Calculated properties

DFT (PBEsol) predicts that HgSrKAs (F-43m) has a ΔE_f of -0.60 eV atom⁻¹.
RPA@r2SCAN gives SnRhMnTi (F-43m) a ΔE_f of -0.52 eV atom⁻¹.
DFT (PBEsol) gives CuPd2V (I4/mmm) a ΔE_f of -0.21 eV atom⁻¹.
DFT (LDA) gives BeSrPH (P3m1) (remark: doubtful: it includes the strain energy of another functional's geometry) a ΔE_f of -0.84 eV atom⁻¹.
MACE-MPA-0 (machine-learned potential) gives SnTiSr2O6 (I4/m) a ΔE_f of -2.83 eV atom⁻¹.
PET-OMat-S (machine-learned potential) gives AuCrTe4 (P2/m) (remark: not the ground state) a ΔE_f of -0.17 eV atom⁻¹.
DFT (r2SCAN) predicts that Nb3Ti3C4N2 (P4mm) has a ΔE_f of -1.12 eV atom⁻¹.
MS-B86bl predicts that Ag4La (I4/mmm) has a ΔE_f of -0.20 eV atom⁻¹.